| Compound | Space group | Case | Functional | Remark | Result |
|---|---|---|---|---|---|
| TiPtSiGe | Pm, #6 | 1:1 superlattice | optB88-vdW | - | formation energy per atom -0.48 eV per atom |
| AgPt | Pmmm, #47 | 3:3 superlattice | PBE | - | V/N 16.5 Å^3/atom |
| ScGaO₃ | R3c, #161 | - | PBEsol | - | formation energy per atom -2.76 eV per atom |
| SrCaN | P2/m | 1 + 1 superlattice | r2SCAN | - | formation energy per atom -0.80 eV per atom |
| SrPbPI | - | two-dimensional structure, parallel-stacked bilayer, Pb on top of I | LDA | doubtful | WF 6.16 eV |
| ScVSi₂ | Pmn2₁, #31 | - | PBE | - | lattice constant a 3.623 Å; length of lattice vector b 6.758 Å; cell parameter along the c axis 5.058 Å; ρ 4.079 g/cm3; avg. NN distance rNN 2.490 Å; average nearest-neighbor distance around V (CN = 7) 2.573 Å |
| Pd2GeSi | Pmc21 | - | PET-MAD-S 1.6 (machine-learned potential) | - | bulk elastic modulus 133 GPa |
| Co3Si2 | P-6m2 | - | r²SCAN+rVV10 | - | net magnetic moment μ 0.48 Bohr magnetons per atom |